formula	space group	theory	remark	formation energy referenced to the P2/m phases of MnPtSe4 and MnPtS4 [meV per atom]
MnPtSe2S2	P2/m	SCAN+rVV10	not the ground state; doubtful: the cell and its end members may not have kept one structure	7.732
MnPtSeS3	No. 6	DFT-HSE06	not the ground state; doubtful: it includes the strain energy of another functional's geometry	4.638